- monoclinic C2CaN2Se2 in #15, under uniaxial strain of +3.6% in the [010] direction: PET-OMat-S (machine-learned potential) volume 20 Å³ per atom
- cubic PdSbZr6 in #200: MACE-MPA-0 (machine-learned potential) min. optical phonon freq. at Γ (imag. as negative) 75.95 1/cm
- tetragonal AlGaS5 in #82: PBEsol arithmetic mean of the Voigt and Reuss shear moduli 28.03 GPa, VRH Young's modulus 64.28 GPa, C11 73.43 GPa, C12 -15.35 GPa, C13 14.64 GPa
- trigonal AgInNi2Sb in #156: r²SCAN ρ_ph(300 K) in the ab plane 9.446 μΩ-cm, phonon-limited resistivity along the c axis at 300 K 27.19 μΩ-cm, electron-phonon coupling parameter 0.224, electron mean free path λ (300 K) 12.24 nm
- monoclinic CGe4Sn3 in #6: PBEsol highest zone-center phonon frequency of the computed cell 513.7 1/cm
- trigonal ordered Hg0.125Zn0.875Te in #156: RS-DDH calculated energy band gap 1.3 eV
- cubic ordered Sr0.75Ca0.25Cl2 in #221: r²SCAN orientationally averaged effective hole mass (harmonic average) 1.054 m_0, highest zone-center phonon frequency of the computed cell 218.4 1/cm, mixing enthalpy with respect to Fm-3m SrCl2 and Fm-3m CaCl2 5.274 meV atom⁻¹
- rhombohedral Al2Ga5P3Sb4 in #160: PBE0 calculated direct gap E_g,dir 0.767 eV
- monoclinic F6K3NaRb2 in #5: HSE06 calculated energy band gap 7.1 eV
- cubic CoMo3 in #223: r²SCAN volume 14 Å³ per atom
- monoclinic NbO4Y in #13: PBEsol min. optical phonon freq. at Γ (imag. as negative) 142.7 1/cm
- tetragonal BeCdGeTe4 in #82: HSE06 calculated energy band gap 1.1 eV
- trigonal MnNiPdSe6 in #149: LDA (remark: not the ground state) D(E) averaged from about 0.2 eV below to about 0.2 eV above E_F 0.466 states/eV per atom, near-E_F spin polarization -9.62 %, largest local spin magnetic moment μ_spin 2.715 μB
- β1-AlCu3, under uniaxial strain of -0.75% in the [111] direction: HSE06 D(E) averaged from about 0.2 eV below to about 0.2 eV above E_F 0.220 states/eV per atom, average band velocity magnitude at E_F 14.38 10⁵ m/s, strain energy per atom 0.289 meV atom⁻¹, σ (uniaxial, tension positive) -1.400 GPa
- Y6AlGaSe4 in C2/m, +1.5% biaxial strain in the (001) plane, other dimensions held: PBEsol min. optical phonon freq. at Γ (imag. as negative) 79.75 1/cm
- tetragonal ordered RbNa0.5Li0.5S in #115: PET-OMat-S (machine-learned potential) min. optical phonon freq. at Γ (imag. as negative) 61.22 1/cm